Calculated properties

Within HSE06 on r2SCAN geometries, an O atom (bonded to 2 In and 1 Ga; 3.35 Å from the defect) at an O vacancy holding one H (charge -1; as H on metal; the missing O was bonded to 3 Ga; nearest metals Ga at 1.6 Å, Ga at 1.7 Å, Ga at 2.1 Å, Ga at 3.4 Å and Ga at 3.5 Å) in amorphous In-Ga-Zn-O (In:Ga:Zn = 1:4:1) (remark: such values missed their lab check; a learned potential made the glass; metals trap two of the electrons, and in HSE06 such forms are almost never as stable as charge +1) is found to have a ¹⁷O C_Q of 5.03 MHz.

An O atom (bonded to 2 Ga and 1 Zn; 2.93 Å from the defect) at interstitial H (charge -1; as a hydroxyl; nearest metals Ga at 2.3 Å, Zn at 2.4 Å, Zn at 2.7 Å, In at 2.8 Å and Ga at 2.8 Å) in amorphous In-Ga-Zn-O (In:Ga:Zn = 1:3:2) was studied in HSE06 on r2SCAN geometries (remark: such values missed their lab check; a learned potential made the glass; metals trap two of the electrons, and in HSE06 such forms are almost never as stable as charge +1; includes a lasting rearrangement of the glass), where its ¹⁷O C_Q equals 5.30 MHz.

Within r²SCAN, an O atom (bonded to 2 In and 1 Ga; 2.80 Å from the defect) at an O vacancy (charge +2; the missing O was bonded to 2 In and 2 Ga; nearest metals Ga at 1.7 Å, Ga at 2.2 Å, In at 2.5 Å, In at 2.9 Å and Ga at 3.1 Å) in amorphous In-Ga mixed oxide with a molar In-to-Ga ratio of 1:5 (remark: such values missed their lab check; a learned potential made the glass; includes a lasting rearrangement of the glass) is found to have a ¹⁷O C_Q of 4.54 MHz and an asymmetry parameter of the nuclear quadrupole interaction of 0.88.

An O atom (bonded to 4 Zn; 3.79 Å from the defect) at interstitial H (charge -1; as a hydroxyl; nearest metals Zn at 2.3 Å, Zn at 2.3 Å, Zn at 2.4 Å, Zn at 2.4 Å and Zn at 2.5 Å) in amorphous Ga-Zn oxide (Ga:Zn = 1:5) was studied in LAK on r2SCAN geometries (remark: such values missed their lab check; a learned potential made the glass; it may ionize in a larger cell; metals trap two of the electrons, and in HSE06 such forms are almost never as stable as charge +1; includes a lasting rearrangement of the glass), where its ¹⁷O C_Q equals 1.43 MHz.

An O atom (bonded to 3 In; 2.70 Å from the defect) at an O vacancy with one H 3.7 Å away (charge -1; as H on metal; the missing O was bonded to 1 In and 2 Ga; the metals nearest to the vacant site are In at 1.5 Å, In at 2.0 Å, In at 2.4 Å, In at 3.3 Å and Ga at 3.3 Å) in amorphous In-Ga mixed oxide with a molar In-to-Ga ratio of 1:1 was studied in r²SCAN (remark: such values missed their lab check; a learned potential made the glass; it may ionize in a larger cell; metals trap two of the electrons, and in HSE06 such forms are almost never as stable as charge +1), where its ¹⁷O C_Q equals 4.85 MHz and its asymmetry parameter of the nuclear quadrupole interaction equals 0.12.

Within HSE06 on r2SCAN geometries, an O atom (bonded to 3 In at 2.02 to 2.05 Å) in amorphous In-Ga-Zn-O (In:Ga:Zn = 10:1:1) (quenched structure 7, no defects) (remark: such values missed their lab check; a learned potential made the glass) is found to have a ¹⁷O C_Q of 3.83 MHz.

An O atom (bonded to 4 Zn; 3.44 Å from the defect) at an O vacancy (charge 0; the missing O was bonded to 1 In and 3 Zn; nearest metals In at 2.1 Å, Zn at 2.2 Å, Zn at 2.5 Å, Zn at 2.7 Å and Zn at 3.1 Å) in amorphous In-Zn mixed oxide with a molar In-to-Zn ratio of 1:5 was studied in HSE06 on r2SCAN geometries (remark: such values missed their lab check; a learned potential made the glass; it may ionize in a larger cell), where its ¹⁷O C_Q equals 1.54 MHz.

Within LAK on r2SCAN geometries, an O atom (bonded to 3 Ga; 2.82 Å from the defect) at an O vacancy (charge 0; the missing O was bonded to 1 In and 3 Ga; nearest metals Ga at 1.4 Å, In at 2.0 Å, Ga at 2.3 Å, Ga at 2.6 Å and Ga at 3.5 Å) in amorphous In-Ga-Zn oxide (In:Ga:Zn = 1:2:1) (remark: such values missed their lab check; a learned potential made the glass) is found to have a ¹⁷O C_Q of 6.22 MHz.

Within HSE06 on r2SCAN geometries, an O atom (bonded to 4 In; 2.50 Å from the defect) at an O vacancy holding one H (charge -1; as H on metal; the missing O was bonded to 4 In; nearest metals In at 2.0 Å, In at 2.2 Å, In at 2.3 Å, In at 2.4 Å and Zn at 3.3 Å) in amorphous In-Zn oxide (In:Zn = 5:1) (remark: such values missed their lab check; a learned potential made the glass; it may ionize in a larger cell; metals trap two of the electrons, and in HSE06 such forms are almost never as stable as charge +1) is found to have a ¹⁷O C_Q of 1.91 MHz.

Within HSE06 on r2SCAN geometries, an O atom (bonded to 1 Ga and 3 Zn at 1.84 to 2.27 Å) in amorphous Ga-Zn mixed oxide with a molar Ga-to-Zn ratio of 2:1 (quenched structure 8, no defects) (remark: such values missed their lab check; a learned potential made the glass) is found to have a ¹⁷O C_Q of 2.79 MHz.

Within HSE06 on r2SCAN geometries, an O atom (bonded to 1 Ga and 3 Zn; 3.78 Å from the defect) at an O vacancy holding two H (charge +2; as one H on metal and a hydroxyl; the missing O was bonded to 2 Ga and 1 Zn; nearest metals Ga at 1.8 Å, Zn at 2.2 Å, Ga at 2.9 Å, Zn at 3.1 Å and Ga at 3.2 Å) in amorphous Ga-Zn oxide (Ga:Zn = 1:1) (remark: such values missed their lab check; a learned potential made the glass) is found to have a ¹⁷O C_Q of -1.73 MHz.

Within r²SCAN, an O atom (bonded to 2 In and 2 Zn; 2.01 Å from the defect) at an O vacancy holding two H (charge +2; as one H on metal and a hydroxyl; the missing O was bonded to 3 In and 1 Zn; nearest metals Zn at 1.7 Å, In at 2.0 Å, In at 2.6 Å, In at 3.0 Å and In at 3.6 Å) in amorphous In-Zn mixed oxide with a molar In-to-Zn ratio of 1:3 (remark: such values missed their lab check; a learned potential made the glass) is found to have a ¹⁷O C_Q of -3.46 MHz and an asymmetry parameter of the nuclear quadrupole interaction of 0.53.

Within r²SCAN, an O atom (bonded to 4 In at 2.13 to 2.32 Å) in amorphous In-Zn mixed oxide with a molar In-to-Zn ratio of 1:1 (quenched structure 7, no defects) (remark: such values missed their lab check; a learned potential made the glass) is found to have a ¹⁷O C_Q of -3.13 MHz and an asymmetry parameter of the nuclear quadrupole interaction of 0.80.

Within r²SCAN, an O atom (bonded to 3 In and 1 Zn; 3.14 Å from the defect) at interstitial H (charge -1; as H on metal; nearest metals In at 1.9 Å, In at 2.0 Å, Zn at 2.7 Å, Ga at 2.9 Å and In at 3.4 Å) in amorphous In-Ga-Zn-O (In:Ga:Zn = 3:1:1) (remark: such values missed their lab check; a learned potential made the glass; usually not the lowest form at this charge) is found to have a ¹⁷O C_Q of -1.65 MHz and an asymmetry parameter of the nuclear quadrupole interaction of 0.71.

An O atom (bonded to 2 In and 2 Zn; 2.94 Å from the defect) at interstitial H (charge -1; as a hydroxyl; nearest metals Zn at 2.5 Å, Zn at 2.5 Å, In at 2.7 Å, In at 2.9 Å and Zn at 3.0 Å) in amorphous In-Zn mixed oxide with a molar In-to-Zn ratio of 1:2 was studied in LAK on r2SCAN geometries (remark: such values missed their lab check; a learned potential made the glass; it may ionize in a larger cell; metals trap two of the electrons, and in HSE06 such forms are almost never as stable as charge +1; includes a lasting rearrangement of the glass), where its ¹⁷O C_Q equals -3.12 MHz.

An O atom (bonded to 2 Ga and 2 Zn; 3.11 Å from the defect) at interstitial H (charge -1; as H on metal; nearest metals Zn at 1.6 Å, Ga at 2.2 Å, Ga at 2.6 Å, Ga at 3.0 Å and Zn at 3.1 Å) in amorphous In-Ga-Zn oxide (In:Ga:Zn = 1:1:4) was studied in HSE06 on r2SCAN geometries (remark: such values missed their lab check; a learned potential made the glass; usually not the lowest form at this charge; includes a lasting rearrangement of the glass), where its ¹⁷O C_Q equals -5.10 MHz.